{"compound": "trirutile Ta2VO6", "method": "spin-polarised G0W0 from HSE06", "separation between the conduction band edge and the lowest unoccupied d level in G₀W₀ starting from HSE06 [eV]": 0.00}
{"compound": "Cu2ScO4", "space_group": "C2/c, No. 15", "method": "spin-polarised G0W0 from HSE06", "separation between the conduction band edge and the lowest unoccupied d level in G₀W₀ starting from HSE06 [eV]": 0.00}
{"compound": "ilmenite-type NiMnO3", "system": "start: HSE06", "method": "spin-polarised G0W0 from HSE06", "separation between the conduction band edge and the lowest unoccupied d level in G₀W₀ starting from HSE06 [eV]": 0.00}
{"compound": "Cu3HgMnSbO6", "space_group": "C2", "system": "start: HSE06", "method": "spin-polarised G0W0 from HSE06", "separation between the conduction band edge and the lowest unoccupied d level in G₀W₀ starting from HSE06 [eV]": 4.26}
{"compound": "YMoO3", "space_group": "Pnma, No. 62", "method": "spin-polarised G0W0 from HSE06", "separation between the conduction band edge and the lowest unoccupied d level in G₀W₀ starting from HSE06 [eV]": 0.00}
{"compound": "CuCd4O5", "space_group": "I4/m, No. 87", "system": "start: HSE06", "method": "spin-polarised G0W0 from HSE06", "separation between the conduction band edge and the lowest unoccupied d level in G₀W₀ starting from HSE06 [eV]": 2.09}